Calculated properties

r2SCAN predicts that Y$_{3}$Cu$_{2}$Ge$_{4}$ [C2/m] has a mean interband ε2 from 800 to 2500 nm of 23.
r2SCAN predicts that La$_{13}$Ag$_{2}$ [P$\bar{1}$] has an electrons per atom (filled shells, La 5d) of 2.3, a band centre from the Fermi level (filled shells, La 5d) of -0.95 eV, an electrons per atom (filled shells, La 4f) of 0.1, a band centre from the Fermi level (filled shells, La 4f) of -0.65 eV, an electrons per atom (filled shells, Ag 4d) of 9.7 and a band centre from the Fermi level (filled shells, Ag 4d) of -5.01 eV.
r2SCAN predicts that Y3In3Al2 [Cmcm] has an absorption of a small sphere in water (400 to 700 nm) of 15 μm²/μm³ and an absorption of a small sphere in water (700 to 1350 nm) of 6.0 μm²/μm³.
r²SCAN+U predicts that Co2Fe3Cr(PO4)6 [R3] has an energy above hull of 41 meV/atom and a density of 3.51 g/cm³.
r2SCAN predicts that MgNiIn5 [P4/mmm] has a colour CIELAB (L*) of 90, a colour CIELAB (a*) of 0.00, a colour CIELAB (b*) of 1 and a colour CIELAB (C*) of 1.
HSE06 predicts that TlSr$_{2}$MnO$_{5}$ [P4/mmm] has a theoretical band gap of 2.1 eV.
r2SCAN predicts that Y4PtAl3 [Pmm2] has a bulk modulus of 71 GPa.
r2SCAN predicts that Sr2AgGa2 [Amm2] has a field gradient Vzz (Ag) of 15.1 ×10²¹ V/m² and a field gradient's asymmetry (Ag) of 0.09.
r2SCAN gives Li6Ti2O7 [P-1] an energy above hull of 0.0 meV/atom, a cohesive energy of 5.28 eV/atom and a density of 3.01 g/cm³.
r2SCAN gives ZnCrN2 [I-42d] a permittivity at 633 nm (ε1) of 3.9 and a permittivity at 633 nm (ε2) of 9.6.
r2SCAN predicts that Ta$_{6}$W [R$\bar{3}$] has a shear modulus of 74.6 GPa, a Young's modulus of 201 GPa, a Poisson ratio of 0.35, a density of 17 g/cm³, a hydrostatic bulk modulus of 216 GPa and a universal anisotropy index of 0.03.
r2SCAN gives ZrTaFe2 [Fm-3m] a states at Fermi level with spin-orbit coupling of 0.64 per eV per atom and a cohesive energy with spin-orbit coupling of 5.60 eV/atom.
r²SCAN+U gives CuMg$_{30}$CrO$_{32}$ [P4/mmm] a formation energy of -2.9 eV per atom.
r2SCAN predicts that CoS$_{2}$ [Pnma] has a distance to the next valence band of 0.00 eV.
r²SCAN+rVV10 predicts that Cs5P2I [I4/mcm] has a mean Bader charge (Cs) of 0.68 e, a mean Bader charge (P) of -1.30 e and a mean Bader charge (I) of -0.82 e.
r2SCAN predicts that Li3CeU2Se6 [C2/m] has a nearest neighbours (Li–Se) of 2.85 Å, a nearest neighbours (U–Se) of 2.94 Å and a nearest neighbours (Ce–Se) of 2.98 Å.